GeCO4 (space group P4/nbm); SevenNet-l3i5 (machine-learned potential); formation energy per atom -0.72 eV atom⁻¹
Ga2SrLi2 (space group I4/mmm); DFT (PBE); formation energy per atom -0.34 eV atom⁻¹